Simulation summary

Q: What does LAK give for AlB2N3 (space group #44) (+2% biaxial strain in the (010) plane)?
A: The E_strained − E_unstrained is 11.33 meV/atom and the ⟨σ_∥⟩ (tension positive) is 12.93 GPa.

Task: estimate the r2SCAN result for Na2SiS3 (space group #36) (remark: without LO-TO splitting).
Answer: highest optical phonon frequency at Γ 580 cm^-1